compound	symmetry	system	method	remark	result
Al6PdCa	P4/mmm	(001) plane strained biaxially by -2.4%, remaining dimensions unchanged	HISS	without LO-TO splitting	top zone-centre optical mode 444 1/cm
chlorine monofluoride	P2_1/c	at a pressure of 4.5 GPa	LDA	-	theoretical minimum vertical band gap 1.285 eV